Calculated properties

formula & symmetry & case & theory & remark & result \\
\hline
O at an interstitial site in low-density amorphous InGaZnO4, ρ = 4.75 g cm⁻³ & - & at a site where it rests at charge 0 as a peroxide ion, with O bonded to Ga at 1.94 Å, Zn at 2.21 Å, and O bonded to Ga at 2.05 Å, In at 2.21 Å & HSE06 & a learned potential made the glass; not checked against measurements, and a related check on crystals missed; one site in one model; includes a lasting rearrangement of the glass & (2-/0) transition level above the valence band 1.39 eV \\
ZnO & - & Mn dopant on a Zn site (Mn_Zn), spin-polarized, total moment 3 μB at charge state +2 and 4 μB at charge state +1 & HSE06 & - & (+/2+) double donor level above the valence band 0.18 eV; (+/2+) double donor level below the conduction band 2.36 eV \\
3R-MoS2 & - & P dopant on a S site (P_S), 3a site, CN = 3 (Mo), d_avg = 2.40 Å & r2SCAN+rVV10 with HSE06 band edges + a hydrogenic model with r2SCAN's band mass & this method missed its lab check & (-/0) acceptor level above the valence band 0.08 eV; (-/0) acceptor level below the conduction band 1.34 eV \\
substitutional Mo on the Zr site in freestanding 1T-ZrS2 monolayer & - & - & HSE06 & the defect holds the carrier little better than the perfect sheet does; a charge is only barely stable; such values missed their lab check & (+/2+) double donor level above the valence band 0.08 eV; (+/2+) double donor level below the conduction band 1.97 eV; CTL (+2/+1) w.r.t. vacuum -7.03 eV \\
tellurobismuthite (Bi2Te3) & - & B interstitial (B_i) & DD-RSH-CAM + a hydrogenic model with r2SCAN's band mass & a lower state may be missing; spin-orbit coupling matters here, and is left out; this method missed its lab check & (0/+) donor level above the valence band 0.70 eV; (0/+) donor level below the conduction band 0.00 eV \\
C & Fd-3m & Pd on C's site & DD-RSH-CAM & less sure for a partly filled d or f shell; a charge may not be stable & (2-/-) double acceptor level above the valence band 5.34 eV; (2-/-) double acceptor level below the conduction band 0.22 eV \\
Si2ON2 & No. 36 & Ru dopant on a Si site (Ru_Si) & HSE06 & less sure for a partly filled d or f shell; a charge may not be stable; the host's gap may be too narrow & (2-/-) double acceptor level above the valence band 5.08 eV; (2-/-) double acceptor level below the conduction band 1.52 eV; (3-/2-) triple acceptor level above the valence band 5.19 eV; (3-/2-) triple acceptor level below the conduction band 1.40 eV \\
2H-WS2 & No. 194 & Co dopant on a W site (Co_W) & HSE06 & less sure for a partly filled d or f shell; this method missed its lab check & (-/0) acceptor level above the valence band 0.50 eV; (-/0) acceptor level below the conduction band 1.09 eV; (2-/-) double acceptor level above the valence band 1.03 eV; (2-/-) double acceptor level below the conduction band 0.56 eV \\
HfZrO4 & No. 65 & As interstitial (As_i) & HSE06 & a lower state may be missing; the guest may have taken a host atom's site; the host's gap may be too narrow; this method missed its lab check & (-/3+) transition level above the valence band 3.58 eV; (-/3+) transition level below the conduction band 1.74 eV \\
θ-Al2O3 & C2/m & F on O's site next to a vacancy of Al, in its lowest form at each charge & r²SCAN & not checked against measurements & (2-/-) double acceptor level above the valence band 1.08 eV; dε(-1/-2)/dP, referenced to the VBM 7 meV/GPa; shift per unit pressure of the (-1/-2) trap depth measured from the conduction band edge, EC − ET 38 meV/GPa \\
WO3 & P21/c & As on W's site & r2SCAN with HSE06 band edges & a lower state may be missing; the carriers may be the host's own; a charge may not be stable; the host's gap is unsure; the carriers probably lie mostly on the host's atoms; this method missed its lab check & (2+/3+) triple donor level above the valence band 0.47 eV; (2+/3+) triple donor level below the conduction band 2.64 eV \\
Ge on Sn's site in free-standing monolayer SnO & - & - & rev-vdW-DF2 & an unsure charge correction; such values missed their lab check & (2-/-) double acceptor level above the valence band 3.64 eV; (2-/-) double acceptor level below the conduction band -0.59 eV; CTL (-1/-2) w.r.t. vacuum -1.95 eV; (0/2+) transition level above the valence band 0.02 eV; (0/2+) transition level below the conduction band 3.03 eV; CTL (+2/0) w.r.t. vacuum -5.56 eV \\
AlN & - & Zr–H complex (Zr_Al–H_i), lowest-energy configuration for each charge state & DD-r2SCAN & the pair may not be bound; not checked against measurements & (0/2+) transition level above the valence band 2.88 eV; dε(+2/0)/dP, referenced to the VBM 3 meV/GPa; shift per unit pressure of the (+2/0) trap depth measured from the conduction band edge, EC − ET 41 meV/GPa \\
cubic Y2O3 & No. 206 & Ag interstitial (Ag_i) & r2SCAN with HSE06 band edges & a lower state may be missing; less sure for a partly filled d or f shell; the carriers may be the host's own; an unsure finite-size correction; a charge may not be stable; the host's gap may be too narrow & (2+/3+) triple donor level above the valence band 0.62 eV; (2+/3+) triple donor level below the conduction band 5.04 eV \\
substrate-free 1L 2H-MoSe2 containing an intralayer Si interstitial & - & - & dielectric-dependent range-separated hybrid r2SCAN & the same atoms are lower as another defect; such values missed their lab check & (0/+) donor level above the valence band 0.16 eV; (0/+) donor level below the conduction band 2.28 eV; CTL (+1/0) w.r.t. vacuum -5.83 eV \\
monoclinic HfO2 & No. 14 & F dopant on an O site (F_O), O site with 3 Hf ligands, mean bond length 2.08 Å, net spin moment 0 μB when the charge is +1 and 1 μB when it is 0 & DD-r2SCAN & - & (0/+) donor level above the valence band 6.05 eV; (0/+) donor level below the conduction band 0.53 eV \\